formula	symmetry	system	theory	remark	result
Se4SiZn2	I-42d, No. 122	-	SevenNet-0 (machine-learned potential)	without LO-TO splitting	highest phonon wavenumber at q = 0 (without LO–TO splitting) 401 cm-1
Co2GeMo2Si3	P4mm, No. 99	-	DFT-HSE06	-	calculated electronic band gap 0.00 eV
TiNi2Si3	R3m	-	DFT-PBEsol	-	mean atomic volume 13.6 A^3/atom
TaRu2Co	Pmm2	-	SOGGA	-	ΔHf -0.19 eV per atom
GeSiTi	Fdd2, No. 43	-	MACE-MPA-0 (machine-learned potential)	-	mean atomic volume 15.0 A^3/atom
AlK2O6Ta	P4/mmm, No. 123	P4/mmm ordered phase, 33% dissimilar pairs	PBEsol+SOC	-	mean atomic volume 12.0 A^3/atom
Co2P2Y	I4/mmm, No. 139	-	DFT-PBEsol	-	net magnetization 0.24 Bohr magnetons per atom
PS3Tl	Immm, No. 71	-	DFT-HSE06	-	E_onset (α = 10 μm⁻¹) 4.098 eV; reflectivity at 589 nm 16.24 %; refractive index at a wavelength of 589 nm 2.350; k at 589 nm 0.000; refractive index at a wavelength of 193 nm 2.024; k at 193 nm 1.512
HfV2SnS8	P2/m	-	HSE06+D3(BJ)	doubtful: the cell isn't fully relaxed	net magnetization 0.17 Bohr magnetons per atom
CuIn4La2Pd3	P-4m2, No. 115	-	DFT-PBEsol	-	mean atomic volume 22.0 A^3/atom
LiLa2NbO6	P21/c	+0.5% uniaxial strain along [001]	OFR2	-	calculated electronic band gap 3.56 eV
Sr4N2FI	R-3m	-	TASK	-	calculated electronic band gap 3.18 eV
LiFePb2O6	I4/m	-	DFT (LDA)	-	mean density of states in a window of roughly ±0.2 eV centred on EF 0.325 states/eV per atom; spin polarization near the Fermi level -23.60 %; maximum site-projected spin moment 1.649 Bohr magnetons
Sb4Te3	R-3m, No. 166	[11-20] axis strained uniaxially by -4.5%	DFT (LDA)	doubtful: it relaxed to a cell whose proportions differ from the given one's by over 8%	mean atomic volume 30.4 A^3/atom
As3Ba2Pd4Sb	P-4m2, No. 115	-	PET-OMat-S (machine-learned potential)	-	ΔHf -0.74 eV per atom
Al3CuRu2	P4/mmm, No. 123	-	DFT-PBEsol	-	lowest ω_opt(Γ) (< 0 if imaginary) 118.4 cm-1
Co2W	C2/m, No. 12	at 6 GPa	r²SCAN+SOC	-	mean density of states in a window of roughly ±0.2 eV centred on EF 0.989 states/eV per atom
Al2CoFe4	R-3m, No. 166	-	DFT-PBEsol	-	net magnetization 1.08 Bohr magnetons per atom
Be4Hg2S3Se3	P3m1, No. 156	-	MACE-MPA-0+D3(BJ) (machine-learned potential)	without LO-TO splitting	highest phonon wavenumber at q = 0 (without LO–TO splitting) 608 cm-1
Mg2Se5SnSr2	I4mm, No. 107	-	DFT-PBEsol	-	calculated Eg (direct) 0.565 eV
STa	P6_3/mmc, No. 194	-	vdW-DF2	-	elastic Debye temperature θD 336.1 K
CuF6La	R-3, No. 148	-	DFT-PBEsol	-	net magnetization 0.25 Bohr magnetons per atom
Al6Ba4O12Te	I-43m, No. 217	-	DFT-PBEsol	-	ΔHf -2.94 eV per atom
BiCdSbZn2	P-3m1, No. 164	(0001)-plane biaxial strain: -1%	DFT-HSE06	-	calculated electronic band gap 0.00 eV